Calculated properties

Compound; System; Functional; Remark; Result
bare (10-10) surface of wurtzite ZnO; reaction SiH3(NiPr2) → SiH3* + NiPr2* (dissociative adsorption), 1.34 nm² cell; RPBE//r2SCAN+rVV10; "r2SCAN+rVV10 missed its lab check on barriers; a barrierless path may exist; a lower path may exist; other bonds change too; the path was followed in a higher electronic state"; "reaction barrier starting from an intermediate, E_act 0.41 eV; apparent activation energy (TS relative to the separated reactants) 0.91 eV; activation energy of the reverse step, largest rise from a minimum to a saddle 0.50 eV; overall reaction barrier, maximum energy rise from any state to a subsequent state 0.91 eV"
α-quartz SiO2(0001) with 9.7 geminal silanols per nm²; "etch step (*O)SiF3 + HF(g) + HF(g) → *OH + HF(g) + SiF4(g) (HF breaking the last Si-O back bond, with a second HF as the proton's relay; once the site has reacted with 1 HF), 1.44 nm² cell"; rev-vdW-DF2//r2SCAN+rVV10; "r2SCAN+rVV10 missed its lab check on barriers; a higher saddle may lie on the way; other bonds change too; the saddle covers only a later part of the step"; "forward activation barrier starting from the adsorbed reactant 0.88 eV; energy of the transition state relative to the isolated reactants -0.13 eV; effective barrier including desorption, defined as the largest rise from any state to a later state 0.88 eV"
LiF(100) slab; ligand transfer F* + AlCl3 → Cl* + AlFCl2, which hands Cl to a top Li atom (originally bonded to 5 F), 1.18 nm² cell; RPBE//r2SCAN+rVV10; "r2SCAN+rVV10 missed its lab check on barriers; a higher saddle may lie on the way; a lower path may exist"; "forward activation barrier starting from the adsorbed reactant 1.02 eV; energy of the transition state relative to the isolated reactants 0.08 eV; reverse activation barrier relative to the adsorbed products 0.65 eV; effective barrier including desorption, defined as the largest rise from any state to a later state 1.17 eV"
Si(100)-(2×1), with one OH and one H on each dimer, and every OH on the same side of the row; "reaction O-H* + O-Sn(NMe2)3* → (O)2Sn(NMe2)2* + HNMe2 (later ligand exchange; following O-H* + Sn(NMe2)4 → O-Sn(NMe2)3* + HNMe2; the grafted Sn is bonded to one O of the surface), 1.18 nm² cell"; HSE06-D3(BJ)//r2SCAN+rVV10 with a ωB97M-V cluster correction; "r2SCAN+rVV10 missed its lab check on barriers; may be largely strain"; "activation energy 0.34 eV; activation barrier for the reverse reaction, starting from the adsorbed products 0.63 eV; overall barrier for reaction and desorption, taken as the largest uphill energy difference from any earlier to any later state 0.56 eV"
(0001)-oriented beta-Si3N4 with surface concentrations of 6.0 NH2/nm2 and 6.0 NH/nm2; reaction N-H* + ScCp3 → N-Sc(C5H5)2* + CpH (first ligand exchange), 1.50 nm² cell; HSE06-D3(BJ)//r2SCAN+rVV10 with a ωB97M-V cluster correction; r2SCAN+rVV10 missed its lab check on barriers; "E(TS) − E(adsorbed reactants) 1.74 eV; ΔE‡ relative to separated reactants 0.66 eV; activation barrier for the reverse reaction, starting from the adsorbed products 1.11 eV; overall barrier for reaction and desorption, taken as the largest uphill energy difference from any earlier to any later state 1.74 eV"
Ge(111):H (1 H per top Ge); etch step (*Ge)SiH2(OH) + H2O(g) → *GeH + SiH2(OH)2(g) (H2O breaking the last Si-Ge back bond), 1.25 nm² cell; HSE06-D3(BJ)//r2SCAN+rVV10 with a CCSD(T) cluster correction; r2SCAN+rVV10 missed its lab check on barriers; "E(TS) − E(adsorbed reactants) 1.32 eV; E(TS) − E(separated reactants) 0.98 eV; Ea,rev (from adsorbed products) 1.87 eV"
hydroxylated α-Al2O3(0001) with 15.3 bridging OH/nm²; "reaction O-H* + Co(iPr-amd)2 → O-Co(iPr-amd)* + HiPr-amd (first ligand exchange; iPr-amd = N,N'-diisopropylacetamidinato), 1.37 nm² cell"; HSE06-D3(BJ)//r2SCAN+rVV10; "r2SCAN+rVV10 missed its lab check on barriers; crowded by its periodic images"; "surface reaction barrier from the adsorbed reactant, E_act 0.55 eV; apparent activation energy (TS relative to the separated reactants) -0.88 eV; Ea,rev (from adsorbed products) 0.39 eV"
clean (100) surface of NiO; etch step COF2(g) → COF (on 1 Ni and 1 O) + F (on 2 Ni), with the surface's Ni-O parted (COF2 breaking its C-F bond), 1.38 nm² cell; r2SCAN+rVV10; "not checked against measurements; a higher saddle may lie on the way; a lower path may exist; no Hubbard U; the path starts from an adduct; the saddle covers only a later part of the step; the saddle covers only part of the step; the saddle may be that of another motion"; "forward activation barrier starting from the adsorbed reactant 0.67 eV; energy of the transition state relative to the isolated reactants -0.48 eV; barrier height for the reverse reaction 0.06 eV"
otherwise clean (10-10)-oriented InN surface; reaction Cl* + H* → HCl(g) (recombinative desorption) at two bonded surface atoms (In-Cl and N-H), 1.61 nm² cell; r2SCAN+rVV10; "this method missed its lab check on barriers; no saddle was found"; activation barrier 3.28 eV
bare (10-10) face of AlN; "reaction NH2N(CH3)2(g) → NH2* + N(CH3)2* (dissociative adsorption; NH2 goes to the N atom and N(CH3)2 to the Al atom) at two top atoms that face each other across a trough (bare Al and bare N), 1.23 nm² cell"; HSE06-D3(BJ)//r2SCAN+rVV10; r2SCAN+rVV10 missed its lab check on barriers; "E(TS) − E(adsorbed reactants) 2.94 eV; ΔE‡ relative to separated reactants 0.12 eV; reverse activation barrier Ea,r 1.29 eV"
amorphous Si2N2O surface with 1.7 NH2/nm², 3.4 OH/nm² and 3.4 NH/nm²; "etch step (*NH)(*O)Si(OH)2 + H2O(g) → (*O)Si(OH)3 + *NH2 (H2O breaking the Si-N back bond, with a neighbouring group of the surface as the proton's relay; once the site has reacted with 1 H2O), at the Si that starts bonded to O at 1.62, O at 1.63, O at 1.66 and N at 1.71 Å, whose 1.71 Å bond breaks, 1.18 nm² cell"; rev-vdW-DF2//r2SCAN+rVV10; "r2SCAN+rVV10 missed its lab check on barriers; its edge-sharing tetrahedra may be unusually reactive; one patch of a glass that a learned potential made; one site of one small amorphous model; the surface is metastable, as it has a lower form"; "E(TS) − E(adsorbed reactants) 2.18 eV; E(TS) − E(separated reactants) 1.45 eV; backward barrier 0.58 eV"
(001)-(2×1) surface of Si with a Ge surface layer one atom thick, clean away from the reaction site; "reaction B(C2H5)2* → BC2H5* + H* + C2H4(g) (β-hydride elimination; the group's β H atom goes to a surface Ge atom that is three or more bonds from its site) at the two atoms of one dimer (Ge-B(C2H5)2 and Ge-H), 2.36 nm² cell"; HSE06-D3(BJ)//r2SCAN+rVV10; "not checked against measurements; a spin crossing wasn't calculated; the saddle covers only part of the step"; "activation barrier 1.77 eV; Ea,rev (from adsorbed products) 0.24 eV; energetic span of the reaction path, desorption included (largest rise from any state to a later one) 2.64 eV"
ZnF2(110) slab; ligand transfer F* + CCl4 → Cl* + CFCl3, which hands Cl to a top Zn atom (originally bonded to 5 F), 1.65 nm² cell; RPBE//r2SCAN+rVV10; "r2SCAN+rVV10 missed its lab check on barriers; the saddle may be that of another motion"; "forward activation barrier starting from the adsorbed reactant 0.83 eV; energy of the transition state relative to the isolated reactants 1.22 eV; reverse activation barrier relative to the adsorbed products 1.19 eV; effective barrier including desorption, defined as the largest rise from any state to a later state 1.22 eV"
fivefold-coordinated site on ScF3(100); ligand transfer F* + TiCl4 → Cl* + TiFCl3, which hands Cl to a top Sc atom (originally bonded to 5 F), 1.62 nm² cell; ωB97M-V//r2SCAN+rVV10; "r2SCAN+rVV10 missed its lab check on barriers; a higher saddle may lie on the way; a lower path may exist"; "forward activation barrier starting from the adsorbed reactant 0.79 eV; energy of the transition state relative to the isolated reactants -0.99 eV; reverse activation barrier relative to the adsorbed products 0.02 eV"
hydroxylated rutile SnO2(110) with 4.7 on-top OH and 4.7 bridging OH per square nanometre; "reaction O-H* + O-Sn(OH)3* → (O)2Sn(OH)2* + H2O (condensation; following O-H* + SnCl4 → O-SnCl3* + HCl and then O-SnCl3* + H2O → O-SnCl2(OH)* + HCl and then O-SnCl2(OH)* + H2O → O-SnCl(OH)2* + HCl and then O-SnCl(OH)2* + H2O → O-Sn(OH)3* + HCl; the grafted Sn is bonded to one O and one OH of the surface), 1.29 nm² cell"; HSE06-D3(BJ)//r2SCAN+rVV10; "not checked against measurements; sensitive to the slab's thickness"; "activation barrier 0.12 eV; energetic span of the reaction path, desorption included (largest rise from any state to a later one) 1.26 eV"
(-111) surface of monoclinic ZrO2, hydroxylated with 4.5 bridging OH per nm²; "reaction O-H* + O-Zr(NEt2)3* → (O)2Zr(NEt2)2* + HNEt2 (later ligand exchange; following O-H* + Zr(NEt2)4 → O-Zr(NEt2)3* + HNEt2; the grafted Zr is bonded to two O of the surface), 1.33 nm² cell"; HSE06-D3(BJ)//r2SCAN+rVV10; r2SCAN+rVV10 missed its lab check on barriers; "activation energy 1.08 eV; activation barrier for the reverse reaction, starting from the adsorbed products 0.36 eV"
clean InSb(110); "reaction PH2C(CH3)3(g) → PHC(CH3)3* + H* (dissociative adsorption; PHC(CH3)3 goes to the In atom and H to the Sb atom) at two bonded surface atoms (bare In and bare Sb), 1.80 nm² cell"; ωB97M-V//r2SCAN+rVV10; r2SCAN+rVV10 missed its lab check on barriers; "surface reaction barrier from the adsorbed reactant, E_act 1.88 eV; apparent activation energy (TS relative to the separated reactants) 0.79 eV; reverse activation barrier Ea(rev) 1.18 eV"
adsorbate-free TiN(100); reaction ZrCp(NMe2)3 → Zr(C5H5)(NMe2)2* + NMe2* (dissociative adsorption), 1.16 nm² cell; RPBE//r2SCAN+rVV10; "r2SCAN+rVV10 missed its lab check on barriers; a structure isn't fully relaxed; crowded by its periodic images; its electronic state is in doubt"; "surface reaction barrier from the adsorbed reactant, E_act 0.85 eV; apparent activation energy (TS relative to the separated reactants) 2.29 eV; reverse activation barrier Ea(rev) 1.45 eV; overall reaction barrier, maximum energy rise from any state to a subsequent state 2.29 eV"
hydroxylated β-Ga2O3(010) surface (5.8 terminal OH nm⁻², 5.8 bridging OH nm⁻²); reaction OH* + phenol → OPh* + H2O (surface group's replacement), 1.37 nm² cell; rev-vdW-DF2//r2SCAN+rVV10; "not checked against measurements; the barrier may be largely the molecule's release from another site"; "surface reaction barrier from the adsorbed reactant, E_act 0.57 eV; apparent activation energy (TS relative to the separated reactants) -0.33 eV; Ea,rev (from adsorbed products) 0.16 eV; energetic span of the reaction path, desorption included (largest rise from any state to a later one) 0.75 eV"
glassy As2Se3; reaction As-Se + NH3 → As-NH2 + H-Se of one molecule with one As-Se bond, mean over 3 typical bonds; rev-vdW-DF2 on r2SCAN+rVV10 geometries; "barely checked against measurements; a learned potential made the glass; probably about 0.2 eV too low, to judge by coupled cluster on molecules; at some sites the attacked bond doesn't fully break; a higher saddle may lie on the way; at some sites a higher saddle may lie on the way; at some sites it includes the molecule's move from another atom, where it may react more easily"; activation barrier ΔE‡ referenced to the molecule's most stable precursor state at the bond 1.36 eV
TiO2 (anatase, clean (101) surface); reaction Ta(NMe2)5 → Ta(NMe2)4* + NMe2* (dissociative adsorption), 1.16 nm² cell; RPBE//r2SCAN+rVV10; "r2SCAN+rVV10 missed its lab check on barriers; a lower path may exist; crowded by its periodic images"; "surface reaction barrier from the adsorbed reactant, E_act 0.94 eV; apparent activation energy (TS relative to the separated reactants) 2.74 eV; reverse activation barrier Ea(rev) 2.10 eV; overall reaction barrier, maximum energy rise from any state to a subsequent state 2.74 eV"
glassy La2Si2O7; reaction Si-O + HF → Si-F + H-O of one molecule with one Si-O bond, at one 1.66 Å bond picked as typical, with the attacked Si bonded to 4 O, and the leaving O to 2 Si at an angle of 118° to the bond; PBE0-D3(BJ) on r2SCAN+rVV10 geometries; "barely checked against measurements; a learned potential made the glass; other bonds change too; probably about 0.2 eV too low, to judge by coupled cluster on molecules; the search is unsure in glasses with a metal; the highest of 2 saddles; includes the molecule's move from another atom, where it may react more easily; the attacked bond doesn't fully break"; activation barrier ΔE‡ referenced to the molecule's most stable precursor state at the bond 0.60 eV
Ta(110) with a terrace F density of 7.3 per nm²; etch step *TaF3 + *F → TaF4(g) (the Ta is an adatom, and takes F from the terrace), 1.23 nm² cell; r2SCAN+rVV10; not checked against measurements; "barrier height measured from the initial state of the reaction path 0.40 eV; reverse activation barrier relative to the adsorbed products 0.44 eV"
4H-SiC(0001) with a monolayer of H (one on each outermost Si atom); etch step (*C)3Si(OH) + H2O(g) → (*C)2Si(OH)2 + *CH (H2O breaking the Si-C back bond), 0.98 nm² cell; r2SCAN+rVV10; "this method missed its lab check on barriers; on the hexagonally stacked one of this polytype's two terraces"; "E(TS) − E(adsorbed reactants) 3.08 eV; E(TS) − E(separated reactants) 2.69 eV; backward barrier 1.37 eV"